First-principles data

r²SCAN gives Hf2ZrRh3 (P-3m1) an absorption cross section per particle volume (C_abs/V) for a small sphere immersed in water, 400 to 700 nm of 20 μm²/μm³ and an absorption cross section per particle volume (C_abs/V) for a small sphere immersed in water, 700 to 1350 nm of 5.5 μm²/μm³.
r²SCAN gives Sc6O2N (R-3, no. 148) a g(EF) of 0.43 per eV per atom.
r²SCAN+rVV10 predicts that Cs2CdGeCl6 (Fm-3m, no. 225) has an energy separation ΔE to the next valence band of 1.49 eV.
r²SCAN+U gives LiNiGeO4 (Imma, no. 74) a shortest Ge–O bond length of 1.89 angstrom, a shortest Ni–O bond length of 1.90 angstrom and a shortest Li–O bond length of 1.92 angstrom.
r²SCAN+rVV10 shifted to the HSE06 gap predicts that Cs2PbNp3S8 (R3m, no. 160) has a computed energy difference ΔE (absorption onset minus band gap) of 0.14 eV, a direct absorption edge (α = 10 μm⁻¹) of 2.77 eV, an optical absorption coefficient for vertical transitions at a wavelength of 589 nm of 0.00 per μm and a maximum theoretical PV efficiency for a 0.5-micrometer-thick absorber (direct absorption only) of 13.5 %.
r²SCAN gives TiWMoMn (F-43m, no. 216) a d ln μ/d ln V of the magnetic moment μ of 5.82 and a bulk modulus of elasticity of 199 GPa.
r²SCAN+rVV10 gives Y5SbTe5 (C2/m) a reflectance at 450 nm of 32 %, a reflectance at 550 nm of 25 %, a reflectance at 633 nm of 22 % and a reflectance at 650 nm of 22 %.
r²SCAN gives TaAu8 (I4/mmm) an unscreened Drude plasma energy of 5.44 eV, a smallest principal Drude plasma energy ħω_p of 4.80 eV, a −ε1/ε2 at 633 nm of 0.76, a solar absorptance of an opaque sample of 32 %, a VLT (10 nm film) of 31 % and a hyperbolic window width of 0.00 eV.